Calculated properties

When an ultrathin sheet of monoclinic TaSnS4 (space group C2/m, no. 12) (2L) is calculated with rVV10, the cleavage energy is 0.40 J/m².
When a sheet of AsSBr (space group P21/m) (1 layer) is calculated with r²SCAN+D3(BJ)-ATM, the cleavage energy is 0.19 J/m².
When an ultrathin sheet of orthorhombic BSe (space group Fmm2, no. 42) (4L) is calculated with r²SCAN+D3(BJ), the cleavage energy is 0.29 J/m².
We ran HSE06+D3 on an ultrathin sheet of monoclinic HfTiSSe3 (space group C2/m, no. 12) (number of layers: 1) and found that its cleavage energy is 0.26 J/m².
When a sheet of Ga4S3Te3 (space group Cm) (1 layer) is calculated with rVV10, the cleavage energy is 0.30 J/m².
We ran r²SCAN+D3(BJ) on a sheet of PtPdSe4 (space group C2/m) (1 layer) and found that its cleavage energy is 0.50 J/m².
When an ultrathin sheet of monoclinic WMoVSe6 (space group Cm, no. 8) (2L) is calculated with r²SCAN+D3(BJ), the cleavage energy is 0.48 J/m².
We ran HSE06+D3 on an ultrathin sheet of monoclinic Bi2Sb2S3Te3 (space group P2/m, no. 10) (number of layers: 1) and found that its cleavage energy is 0.23 J/m².